DFT results

formula & space group & system & method & result & measured \\
\hline
ZnTe & Pmmn & (010) surface, 13.2 Å film & DFT (r2SCAN) & IP 5.30 eV & ZnTe (F-43m): ionisation energy = 5.79 eV \\
LaAgSeTe & P2_1/c & Co_Ag, dopant: Co, 25% & hybrid DFT (HSE06) & calculated largest Eg near the Fermi energy 0.953 eV; calculated E_gap (HOMO-LUMO) 0.953 eV; total spin magnetic moment of the cell 2 μ_B; largest local magnetic moment (spin contribution) 1.946 μ_B & - \\